Task: estimate the DFT-r2SCAN result for green phase BaGd2CuO5.
Answer: magnetic moment 0.0 Bohr magnetons per atom